trigonal Au5Sb7 (space group P-3m1, trigonal) was studied in DFT-r2SCAN, where its ρ equals 10.24 g/cc, its atomisation energy per atom equals 2.86 eV atom⁻¹ and its density of states at the Fermi energy equals 0.394 per eV per atom.
Within r2SCAN+rVV10, tetragonal ordered Hg0.5Cd0.5Te (space group P-4m2, tetragonal) is found to have a ρ of 6.80 g/cc, a signed distance to the hull of all other phases (positive above) of 5 meV/atom and an atomisation energy per atom of 2.10 eV atom⁻¹.
Within DFT-r2SCAN, Ba2Pd(PO4)2 (space group C2/m) is found to have a ρ of 4.46 g/cc, a signed distance to the hull of all other phases (positive above) of 6 meV/atom and an atomisation energy per atom of 5.54 eV atom⁻¹.
Within DFT-r2SCAN, cubic ScTc2 (space group Fd-3m, cubic) is found to have a ρ of 7.92 g/cc, a signed distance to the hull of all other phases (positive above) of 35 meV/atom and a density of states at the Fermi energy of 0.91 per eV per atom.
CaAl2C2 (space group I4/mmm) was studied in DFT-r2SCAN, where its ρ equals 2.88 g/cc, its signed distance to the hull of all other phases (positive above) equals 211 meV/atom and its atomisation energy per atom equals 5.04 eV atom⁻¹.
Within DFT-r2SCAN, orthorhombic PrAc2RhO7 (space group Cmcm, orthorhombic) is found to have a ρ of 8.13 g/cc and a signed distance to the hull of all other phases (positive above) of 53 meV/atom.
tetragonal PaGeTe (space group P4/nmm, tetragonal) was studied in optB86b-vdW, where its ρ equals 9.62 g/cc, its signed distance to the hull of all other phases (positive above) equals 74 meV/atom and its density of states at the Fermi energy equals 1.21 per eV per atom.
trigonal Zr11Al7 (space group P-31m, trigonal) was studied in DFT-PBEsol, where its ρ equals 5.60 g/cc, its signed distance to the hull of all other phases (positive above) equals 53 meV/atom and its density of states at the Fermi energy equals 0.82 per eV per atom.
Within DFT-r2SCAN, orthorhombic GdAuO3 (space group Pbcm, orthorhombic) is found to have a ρ of 9.70 g/cc, a signed distance to the hull of all other phases (positive above) of -24 meV/atom and an atomisation energy per atom of 5.23 eV atom⁻¹.
monoclinic AgHgGaTe3 (space group Cm, monoclinic) was studied in DFT-r2SCAN, where its ρ equals 6.52 g/cc, its signed distance to the hull of all other phases (positive above) equals 17 meV/atom and its atomisation energy per atom equals 2.44 eV atom⁻¹.
Within DFT-r2SCAN, tetragonal PbLa10S16 (space group P-4, tetragonal) is found to have a ρ of 5.18 g/cc, a signed distance to the hull of all other phases (positive above) of 15 meV/atom and an atomisation energy per atom of 5.68 eV atom⁻¹.
Within DFT-r2SCAN, tetragonal Mg2Al3Si5 (space group P4/mmm, tetragonal) is found to have a ρ of 2.85 g/cc, a signed distance to the hull of all other phases (positive above) of 324 meV/atom, an atomisation energy per atom of 3.49 eV atom⁻¹ and a density of states at the Fermi energy of 0.39 per eV per atom.
hexagonal Hf2B2N (space group P-6m2, hexagonal) was studied in DFT-r2SCAN, where its ρ equals 12.32 g/cc, its signed distance to the hull of all other phases (positive above) equals 10 meV/atom, its atomisation energy per atom equals 7.38 eV atom⁻¹ and its density of states at the Fermi energy equals 0.14 per eV per atom.
Within DFT-r2SCAN, trigonal Fe4NiPt (space group P3m1, trigonal) is found to have a ρ of 10.52 g/cc, a signed distance to the hull of all other phases (positive above) of 81 meV/atom, an atomisation energy per atom of 4.93 eV atom⁻¹ and a density of states at the Fermi energy of 1.02 per eV per atom.
Within DFT-r2SCAN, cubic Pt6HfO8 (space group Fm-3m, cubic) is found to have a ρ of 11.22 g/cc, a signed distance to the hull of all other phases (positive above) of 134 meV/atom and an atomisation energy per atom of 5.24 eV atom⁻¹.
monoclinic BaYAlTiO6 (space group Pc, monoclinic) was studied in DFT-r2SCAN, where its ρ equals 5.61 g/cc, its signed distance to the hull of all other phases (positive above) equals 60 meV/atom and its atomisation energy per atom equals 6.61 eV atom⁻¹.
Within DFT-r2SCAN, CoScTe (space group F-43m) is found to have a ρ of 7.05 g/cc, a signed distance to the hull of all other phases (positive above) of 148 meV/atom and an atomisation energy per atom of 4.45 eV atom⁻¹.
Mo4P3Te2 (space group R3m) was studied in r2SCAN+D4, where its ρ equals 7.58 g/cc, its signed distance to the hull of all other phases (positive above) equals 48 meV/atom and its density of states at the Fermi energy equals 0.28 per eV per atom.
Within optB86b-vdW, KAuBiBr (space group C2/m) is found to have a ρ of 6.78 g/cc and a density of states at the Fermi energy of 0.164 per eV per atom.
hexagonal NiSc5N4 (space group P63/mmc, hexagonal) was studied in DFT-r2SCAN, where its ρ equals 4.52 g/cc, its signed distance to the hull of all other phases (positive above) equals 101 meV/atom, its atomisation energy per atom equals 6.13 eV atom⁻¹ and its density of states at the Fermi energy equals 0.16 per eV per atom.
Within DFT-r2SCAN, hexagonal WOsB2 (space group P-6m2, hexagonal) is found to have a ρ of 15.22 g/cc, a signed distance to the hull of all other phases (positive above) of 143 meV/atom, an atomisation energy per atom of 7.30 eV atom⁻¹ and a density of states at the Fermi energy of 0.20 per eV per atom.
monoclinic Cu4ZnPt3O8 (space group C2/m, monoclinic) was studied in r2SCAN+U, where its ρ equals 9.16 g/cc and its signed distance to the hull of all other phases (positive above) equals 35 meV/atom.
cubic Sr4Bi3Te (space group Im-3m, cubic) was studied in r2SCAN+rVV10, where its ρ equals 6.68 g/cc, its signed distance to the hull of all other phases (positive above) equals 195 meV/atom, its atomisation energy per atom equals 3.32 eV atom⁻¹ and its density of states at the Fermi energy equals 0.68 per eV per atom.
Within DFT-r2SCAN, W2SiAs (space group P-6m2) is found to have a ρ of 12.59 g/cc, an atomisation energy per atom of 5.86 eV atom⁻¹ and a density of states at the Fermi energy of 0.464 per eV per atom.